First-principles data

At the DFT-PBEsol level, a neutral In-on-As antisite (In_As) (site 3 of 5) in As5 Ga4 In4 P3 (P3m1) (48 atoms per supercell) (remark: doubtful) shows a cell spin magnetic moment of 0.134 μB and a largest atomic spin magnetic moment of 0.012 μB.

At the N12 level, Co2 Te2 Y7 (Imm2) shows a calculated energy gap of 0.0 eV.